Calculated properties

## Ga dangling bond with three N back-bonds plus an added H atom near the interface between Si₃N₄ and the polar faces of Al₀.₂₅Ga₀.₇₅N, within Al₀.₂₅Ga₀.₇₅N at 0.6 Å from interface 1, formed by Si₃N₄ and the metal-polar (0001) surface of Al₀.₂₅Ga₀.₇₅N
DFT-r2SCAN results
remark: one site in one model; a lower structure may be missing; not checked against measurements
H removal energy referenced to the free atom at E_F = (E_c + E_v)/2 of Al₀.₂₅Ga₀.₇₅N (positive if bound): 2.80 eV

## V_N–H complex near the Si(001)/Si₃N₄ interface, 2.1 Å from interface 1 on the amorphous Si₃N₄ side
DFT-r2SCAN results
remark: one site in one model; includes a wider rearrangement of the stack; the defect moves or rebonds away from this site; not checked against measurements
energy required to remove the H atom to a free neutral atom at fixed defect charge 0: 5.07 eV
energy required to remove the H atom to a free neutral atom at fixed defect charge -1: 4.13 eV
E_b vs. free H atom (E_F at Si midgap, positive if bound): 5.07 eV
binding energy E_b with respect to a free H atom (E_F at the Si CBM, E_b > 0 if bound): 5.07 eV